Simulation summary

[HSE06] RuB4 (P42/nmc): calculated E_gap = 2.37 eV
[HSE06] LiOsO4 (I-4m2): calculated E_gap = 1.93 eV
[r2SCAN+rVV10] Mn3CoP3 (Pm): calculated E_gap = 0.00 eV
[HSE06] Ba2CuNbO6 (Fm-3m): calculated E_gap = 2.06 eV
[HSE06+D3] Ge5Se4S (Pnma): calculated E_gap = 1.47 eV
[r2SCAN] Li2PO3F (R-3): calculated E_gap = 6.28 eV
[r2SCAN] Cu3GaO6 (Pna21): calculated E_gap = 0.37 eV
[r2SCAN] Fe3Rh3Pt2 (R-3m): calculated E_gap = 0.00 eV